Calculations on LaSc3O6 (space group Imm2) with AM05 yield a directionally averaged hole effective mass (harmonic mean) of 1.099 m_0.

With rSCAN, we obtain for hcp copper (space group P6_3/mmc) an electronic DOS in a window of about ±0.2 eV centered on the Fermi energy of 0.303 states/eV per atom and an avg. Fermi velocity vF of 10.32 10⁵ m/s.